{"compound": "KMn2HS2", "space_group": "P4/mmm, tetragonal", "method": "r²SCAN", "atomic volume [A^3/atom]": 18.3}
{"compound": "Pb3BeO4", "space_group": "P2_1, monoclinic", "method": "HSE06", "atomic volume [A^3/atom]": 17.9}
{"compound": "Sr2CrReO6", "space_group": "I4/m", "method": "r²SCAN", "atomic volume [A^3/atom]": 11.9}
{"compound": "BaHgGe2Se6", "space_group": "P1, triclinic", "method": "r2SCAN+rVV10", "atomic volume [A^3/atom]": 27.6}